r2SCAN gives the (11-20) surface of Bi1 Se2 Ti1 (No. 187) (7.0 Å thick film) a surface energy of 0.56 J/m2.